DFT results

formula  space group  system  functional  result
ordered BeSe$_{0.75}$S$_{0.25}$  P6$_{3}$mc  substitutional As impurity at the Se site  r²SCAN, against HSE06's band edges  acceptor level position above E$_{v}$ 1.21 eV; energy separation between the deepest defect level and the nearest band edge 1.21 eV; acceptor-related emission peak energy 2.56 eV; classical capture barrier 3.79 eV
LaTi$_{6}$N$_{9}$  P-31m  -  r²SCAN  total magnetic moment per atom 0.00 μB/atom